First-principles data

tetragonal K₃TaO₈ in No. 121 by DFT-PBEsol => atomic volume 15.0 A^3/atom